DFT results

According to MACE-MPA-0 (machine-learned potential), Mn3AlC (Pm-3m) (-2.4% uniaxial strain along [110]) has an energy relative to the unstrained cell of 5.047 meV/atom and a uniaxial stress, positive in tension of -5.979 GPa.
At the PBEsol level, KBi4O6I (P6/mmm) (remark: doubtful) shows a hole mass (harmonic mean over directions) of 1.581 m_e.
At the PBEsol level, Zn2SSe (Pmn21) shows a volume of 21 Å³ per atom.
At the PBE level, orthorhombic ZnGeN2 (Pna21) shows a longest distance from N to its first shell of neighbours of 2.070 Å.
At the LDA level, P2WO6 (Cmce) shows a lowest optical phonon at the zone centre (negative if imaginary) of -64.92 cm⁻¹.
According to PBEsol, Sc3YB2N6 (Cm) (biaxially strained by -3% in the (100) plane) has a mean electron mass of 1.07 electron masses.
At the PET-OMat-S (machine-learned potential) level, HfZrCrN3 (P3m1) (+1.5% axial strain along [1-100] at fixed cross-section) shows an energy relative to the unstrained cell of 3.234 meV/atom and a uniaxial stress, positive in tension of 6.190 GPa.
According to optB88-vdW, HfSnSe4 (P-3m1) has a bulk modulus of 33 GPa.
At the PBE level, HfTiFe4 (P-3m1) shows a net moment of 0.9 μB per atom.
At the PET-OMAD-S (machine-learned potential) level, NbMo3 (R-3m) shows an energy of formation of -0.1 eV per atom.
At the SevenNet-0 (machine-learned potential) level, MgZnO2 (Pmn21) shows a volume of 12 Å³ per atom.
At the PBEsol level, ZrSiC2 (P3m1) (ordered P3m1 structure with 38% unlike-atom pairs) shows an energy of formation of 0.0 eV per atom.